DFT results

Calculations on the (001) surface of YNbO4 (P2/c) (10.5 Å film) with PBE0@PBE yield a computed smallest direct gap of 6.320 eV. In experiments on bulk YNbO4 (C2/c), the optical gap is 4.4 eV (luminescence excitation spectrum).